Simulation summary

Sn7C in Cm by r2SCAN meta-GGA → density 5.896 g/cm³, mean distance to the nearest neighbour 2.532 Å, lattice constant a 16.10 Å, lattice constant b 4.391 Å, lattice constant c 7.482 Å, β of the conventional cell 116.2 °